Simulation summary

r²SCAN run on Bi4O4Se3 (Amm2), (113) surface finished: surface energy γ = 0.39 J m⁻²
Boltzmann equation in r2SCAN+U, with Gd's mass set to 45 run on monoclinic Gd2MoO6, temperature: 300, grain: 50, mass of: Gd, mass: 45.0 (remark: without scattering by spins) finished: orientation-averaged phonon thermal conductivity at room temperature from the Boltzmann transport equation using r²SCAN+U and a modified mass for one element = 3.02 W/m-K, lattice thermal conductivity along the most conductive direction at room temperature from the Boltzmann transport equation (r2SCAN+U, atomic mass of one element changed) = 3.62 W/m-K, κ_lat along the lowest-conductivity axis (T = 300 K, BTE, r²SCAN+U, mass of one atomic species changed) = 2.66 W/m-K, max/min anisotropy of κ_lat at room temperature from the r2SCAN+U phonon BTE with mass substitution on one element = 1.36, mean lattice thermal conductivity κ_l at room temperature with all elements monoisotopic and one assigned a different mass (Boltzmann transport, r2SCAN with a Hubbard U) = 3.03 W/m-K, lattice thermal conductivity along the a axis at room temperature from the Boltzmann transport equation using r²SCAN+U, with the mass of one element altered = 2.79 W/m-K
r2SCAN+U run on CaMn6SiO12 (I4_1/acd, No. 142) finished: density ρ = 4.59 g/cm3, energy relative to competing phases = -12 meV atom⁻¹; vs experiment: density = 4.65 g/cm³ (neltnerite, X-ray cell)
r2SCAN, intrinsic part, bands filled at 300 K run on PdGeTe4 (P2/m, No. 10) finished: r2SCAN spin Hall conductivity with spin polarization parallel to the spin current = 136 ħ/e S/cm, r2SCAN SHC = 55 ħ/e S/cm
r2SCAN, from the optical spectrum run on ScNi5 (P6/mmm, No. 191) finished: intraband plasma energy ħω_p = 4.55 eV
Boltzmann equation in PET-MAD, on a structure that the potential relaxed and DFT didn't run on CuAl3As2Te2 (P-4m2, No. 115), temperature: 300, grain: 20 finished: relative weight of the Wigner coherence term in κ_lat at room temperature (BTE with an ML interatomic potential) = 0.39 %, MLIP-BTE ratio of four-phonon to total scattering for heat-conducting modes at room temperature = 12.8 %, phonon mean free path at 50% cumulative lattice thermal conductivity at room temperature (BTE, machine-learning potential) = 154.9 nm, κ_ph(300 K) along a from Boltzmann transport with a machine-learned force field = 17.47 W/m-K, lattice thermal conductivity along the b axis at room temperature from the Boltzmann transport equation with a machine-learning potential = 17.47 W/m-K, c-axis lattice thermal conductivity at room temperature from the Boltzmann transport equation with a machine-learned potential = 9.80 W/m-K
r²SCAN run on Pd4Cu3Al2 (P-3m1, No. 164) finished: formation energy from the elements = -0.54 eV per atom
r²SCAN run on Sc2OsPb (Fm-3m) finished: density ρ = 10.36 g/cm3, energy relative to competing phases = 235 meV atom⁻¹, cohesive energy of the solid = 5.04 eV per atom, N(E_F) = 0.50 per eV per atom
Boltzmann equation in the hybrid HSE06 run on tavorite LiMn(PO4)(OH), temperature: 300 (remark: without scattering by spins) finished: direction-averaged lattice thermal conductivity κ_lat at room temperature from the HSE06 phonon BTE = 5.22 W/m-K, lattice thermal conductivity along the least conductive direction at room temperature (BTE, HSE06) = 4.29 W/m-K, ratio of maximum to minimum directional lattice thermal conductivity at room temperature from the Boltzmann transport equation with HSE06 = 1.49
phonons at Γ and the response to a field (r2SCAN+rVV10) run on GaS2 (P-1, No. 2) finished: ε_static as supplied to AMSET = 8.6, effective polar optical phonon energy ħω_po = 27 meV
r²SCAN run on (1 0 2) HgAl2Te4 surface (I-4, No. 82) finished: surface energy γ = 0.39 J m⁻²
r²SCAN run on Sc4Co3Al16 (P4/mmm, No. 123) finished: shear elastic modulus = 79 GPa, Young's modulus E = 191 GPa
HSE06 run on LuZnAsO (P4/nmm, No. 129) finished: theoretical bandgap = 1.69 eV
full matrix elements in PBEsol, on HSE06's bands run on 1T-ZrS2 (P-3m1, No. 164) finished: electron mobility μ_e (full matrix elements) = 30 cm² V⁻¹ s⁻¹
PBEsol run on Ta2BC (Cmcm, No. 63) finished: formation energy from the elements = -0.74 eV per atom
r²SCAN run on (2 2 1) Lu2MoO6 surface (C2/c, No. 15) finished: surface energy γ = 0.95 J m⁻²